DFT results

| Crystal | Symmetry | Case | Method | Remark | Result |
|---|---|---|---|---|---|
| a-InGaO (In:Ga = 2:1) | - | In atom (neighbours O at 1.99, 2.03, 2.07 and 2.22 Å; nearest metal Ga at 3.00 Å; 2.51 Å from the defect) at an O vacancy (charge +2; the missing O was bonded to 3 In; nearest metals In at 2.2 Å, In at 2.3 Å, In at 2.5 Å, In at 3.4 Å and In at 3.4 Å) | r2SCAN ΔSCF | not checked against measurements; a learned potential made the glass; without the cell's charged background, about 0.2 eV higher per unit of positive charge | ΔBE(In 3d) relative to the In mean in the defect-free film 0.72 eV |
| a-InZnO (In:Zn = 2:1) | - | In atom (with a share of the trapped electrons; neighbours O at 2.15, 2.17, 2.35 and 2.47 Å; nearest metal Zn at 2.82 Å; 6.72 Å from the defect) at interstitial H (charge -1; as a hydroxyl; nearest metals Zn at 2.5 Å, In at 2.5 Å, Zn at 2.5 Å, In at 2.9 Å and Zn at 3.1 Å) | r2SCAN ΔSCF | not checked against measurements; a learned potential made the glass; it may ionize in a larger cell; metals trap two of the electrons, and in HSE06 such forms are almost never as stable as charge +1; without the cell's charged background, about 0.2 eV higher per unit of positive charge | ΔBE(In 3d) relative to the In mean in the defect-free film -0.68 eV |
| a-InGaO (In:Ga = 1:1) | - | In atom (neighbours O at 2.09, 2.12, 2.19 and 2.21 Å; H at 1.86 Å; nearest metal In at 3.33 Å; 1.86 Å from the defect) at an O vacancy holding one H (charge -1; as H on metal; the missing O was bonded to 4 In; nearest metals In at 2.0 Å, In at 2.1 Å, In at 2.3 Å, In at 2.4 Å and In at 3.8 Å) | LAK ΔSCF on r2SCAN geometries | not checked against measurements; a learned potential made the glass; it may ionize in a larger cell; metals trap two of the electrons, and in HSE06 such forms are almost never as stable as charge +1; without the cell's charged background, about 0.2 eV higher per unit of positive charge | ΔBE(In 3d) relative to the In mean in the defect-free film -0.08 eV |
| a-InGaO (In:Ga = 1:2) | - | In atom (neighbours O at 2.06, 2.15, 2.18, 2.19, 2.20 and 2.29 Å; nearest metal Ga at 3.00 Å; 3.15 Å from the defect) at interstitial H (charge +1; as a hydroxyl; nearest metals Ga at 2.5 Å, Ga at 2.6 Å, Ga at 2.8 Å, Ga at 2.9 Å and In at 3.1 Å) | r2SCAN ΔSCF | not checked against measurements; a learned potential made the glass; includes a lasting rearrangement of the glass; without the cell's charged background, about 0.2 eV higher per unit of positive charge | ΔBE(In 3d) relative to the In mean in the defect-free film -0.18 eV |
| amorphous In2O3 | - | In atom (with a share of the trapped electrons; neighbours O at 2.12, 2.15 and 2.22 Å; nearest metal In at 2.82 Å; 1.8 Å from the defect) at an O vacancy with one H 2.6 Å away (charge -1; as H on metal; the missing O was bonded to 4 In; the metals nearest to the vacant site are In at 1.8 Å, In at 2.1 Å, In at 2.3 Å, In at 3.0 Å and In at 3.9 Å) | HSE06 ΔSCF on r2SCAN geometries | not checked against measurements; a learned potential made the glass; it may ionize in a larger cell; metals trap two of the electrons, and in HSE06 such forms are almost never as stable as charge +1; without the cell's charged background, about 0.2 eV higher per unit of positive charge | ΔBE(In 3d) relative to the In mean in the defect-free film -0.24 eV |
| zinc-blende cadmium telluride | F-43m, cubic | P_Te–In_Cd center, charge 0, atom: In with 1 P at 2.51 Å and 3 Te at 2.87 Å, part of the defect | PBEsol ΔSCF on r2SCAN geometries | such values missed their lab check, which had only other elements | In 3d core-level shift with respect to In_Cd in the +1 charge state -0.48 eV |
| baddeleyite-type hafnia | - | Sn_Hf–In_Hf center, charge -1, atom: In with 7 O at 2.10 to 2.39 Å, part of the defect | r2SCAN ΔSCF | such values missed their lab check, which had only other elements | In 3d core-level shift with respect to In_Hf in the -1 charge state 0.02 eV; initial-state contribution to the In 3d core-level shift relative to substitutional In on the Hf site in charge state -1 0.02 eV; core-hole screening contribution to the In 3d binding-energy shift with respect to substitutional In_Hf with charge -1 0.00 eV |
| amorphous In-Ga oxide (In:Ga = 3:1) | - | In atom (neighbours O at 2.07, 2.12, 2.25, 2.25 and 2.35 Å; nearest metal Ga at 3.24 Å; 3.9 Å from the defect) at an O vacancy (charge +2; the missing O was bonded to 2 In and 1 Ga; nearest metals Ga at 2.0 Å, In at 2.5 Å, In at 3.0 Å, In at 3.2 Å and Ga at 3.4 Å) | r2SCAN ΔSCF | not checked against measurements; a learned potential made the glass; includes a lasting rearrangement of the glass; without the cell's charged background, about 0.2 eV higher per unit of positive charge | ΔBE(In 3d) relative to the In mean in the defect-free film 0.47 eV |
| a-InZnO (In:Zn = 1:1) | - | In atom (with a share of the trapped electrons; neighbours O at 2.09, 2.10 and 2.18 Å; nearest metal In at 2.96 Å; 3.32 Å from the defect) at interstitial H (charge -1; as a hydroxyl; nearest metals Zn at 2.6 Å, Zn at 2.6 Å, In at 2.7 Å, In at 2.7 Å and Zn at 3.0 Å) | HSE06 ΔSCF on r2SCAN geometries | not checked against measurements; a learned potential made the glass; it may ionize in a larger cell; metals trap two of the electrons, and in HSE06 such forms are almost never as stable as charge +1; includes a lasting rearrangement of the glass; without the cell's charged background, about 0.2 eV higher per unit of positive charge | ΔBE(In 3d) relative to the In mean in the defect-free film -0.64 eV |
| diamond-cubic Ge | Fd-3m | In on Ge's site next to Si on Ge's site, at the measured lattice, charge -1, atom: In with 1 Si at 2.52 Å and 3 Ge at 2.56 Å, part of the defect | PBEsol ΔSCF on r2SCAN geometries | such values missed their lab check, which had only other elements; one k-point can split like atoms by about 0.3 eV | In 3d core-level shift with respect to In_Ge in the -1 charge state -0.01 eV |
| amorphous Al2O3 on amorphous InGaZnO4 | - | In atom (bonded to 5 O at 2.07 to 2.37 Å and 1 N at 2.29 Å; bonded to the added N; 0.5 Å into the amorphous Al2O3 from the interface) at an O vacancy with added N (charge +5; 1.8 Å into the amorphous Al2O3 from the interface) in a stack | r2SCAN ΔSCF on HSE06 geometries | atoms' shifts narrowly missed their lab check; one small model of the interface; includes a wider rearrangement of the stack; an unsure alignment; atoms move off their sites; the band offset between the layers probably has the wrong sign | In 3d XPS peak shift toward higher binding energy from the average position inside the amorphous InGaZnO4 before the defect is introduced 1.34 eV |
| amorphous phase of In-Ga-Zn-O with 1:4:1 cation stoichiometry | - | In atom (neighbours O at 2.07, 2.17, 2.27, 2.32 and 2.46 Å; H at 1.75 Å; nearest metal Ga at 2.98 Å; 1.75 Å from the defect) at interstitial H (charge -1; as H on metal; nearest metals In at 1.7 Å, Ga at 2.6 Å, In at 2.7 Å, Ga at 2.8 Å and Zn at 2.8 Å) | r2SCAN ΔSCF | not checked against measurements; a learned potential made the glass; usually not the lowest form at this charge; without the cell's charged background, about 0.2 eV higher per unit of positive charge | ΔBE(In 3d) relative to the In mean in the defect-free film -0.44 eV |